Computed values

NaSr₂CsCl₆ (R3)
functional: HSE06
computed smallest direct gap: 6.452 eV

ordered Al₀.₅Ga₁.₅Se₃ (Cm)
functional: r2SCAN
remark: doubtful
average electron effective mass: 0.24 m_0